DFT results

## rhombohedral LaCdPS (R-3m)
r2SCAN results
volume: 25.1 Å^3/atom

## Ru4CuNi (P3m1)
PET-OMat-S (machine-learned potential) results
volume: 13.2 Å^3/atom